Compound	Case	Functional	Remark	Result
Si₃₂C₁₆O₄₈H₃₂ model of organosilicate glass (SiCOH) in which one bridge in four is CH₂	reaction Si-C + CH3OH → Si-OCH3 + H-C of one molecule with one Si-C bond, single representative site, Si-C length 1.88 Å, attacked Si coordination 2 O + 2 C, leaving C coordination 2 H + 2 Si, angles at C of 107, 108 and 118 deg to the bond, intact molecule beside it	r²SCAN+rVV10	the glass is a bond-switching model	distance from the attacked Si to the leaving C 1.88 Å; distance from the attacked Si to the molecule's O 4.10 Å; distance from the molecule's O to the transferred H 0.97 Å; distance from the leaving C to the transferred H 4.66 Å
amorphous SiOCN with 11 at.% H (Si₄₀O₄₀N₁₈C₁₀H₁₄ model)	reaction Si-C + HCl → Si-Cl + H-C of one molecule with one Si-C bond, unreacted molecule beside one 1.98 Å bond chosen for a low-energy saddle point, where the attacked Si has 3 O and 1 C neighbours and the leaving C has 2 H and 2 Si, its other bonds lying at 101°, 102° and 140° to this one	r²SCAN+rVV10	the glass is a bond-switching model	distance from the attacked Si to the leaving C 1.95 Å; distance from the attacked Si to the molecule's Cl 5.24 Å; distance from the molecule's Cl to the transferred H 1.30 Å; distance from the leaving C to the transferred H 4.78 Å
hydrogenated amorphous silicon carbide (SiC:H) with 42% H (modelled as Si40C44H60)	reaction Si-C + H2S → Si-SH + H-C of one molecule with one Si-C bond, at one 1.89 Å bond picked for a low product, with the attacked Si bonded to 4 C, and the leaving C to 1 H and 3 Si at angles of 84°, 113° and 116° to the bond, at the transition state	r²SCAN+rVV10	the glass is a bond-switching model; the highest of 2 saddles	distance from the attacked Si to the leaving C 2.51 Å; distance from the attacked Si to the molecule's S 2.31 Å; distance from the molecule's S to the transferred H 1.36 Å; distance from the leaving C to the transferred H 2.72 Å